Calculated properties

Task: estimate the PET-OMat-S (machine-learned potential) result for NbHfCN (space group P4/mmm, #123).
Answer: bulk modulus B 264 GPa